Simulation summary

Q: What does transition-state theory on optB88-vdW//r2SCAN+rVV10 (no better than guessing on published processes) give for the initial uptake of MoO2Cl2 after the inhibitor (dimethylamino)trimethylsilane (100 Pa; a full layer wherever it stays) on bare Mo(110) versus 4H-SiC(0001), with one H on each top Si atom (precursor at 10 Pa) (remark: r2SCAN+rVV10 missed its lab check on sticking probabilities; first steps on ideal surfaces, not a film's selectivity; the limits are for a further step that takes 1 s or no time; this approach missed its lab check on selectivity; uptake on Mo(110) may be too high)?
A: The lower limit of log10 of the uptake rate on Mo(110) over that on H-terminated SiC (400 °C) is 11.0, the lower limit of log10 of the uptake rate on Mo(110) over that on H-terminated SiC (550 °C) is 9.8, the upper limit of log10 of the uptake rate on Mo(110) over that on H-terminated SiC (400 °C) is 12.5 and the upper limit of log10 of the uptake rate on Mo(110) over that on H-terminated SiC (550 °C) is 13.3.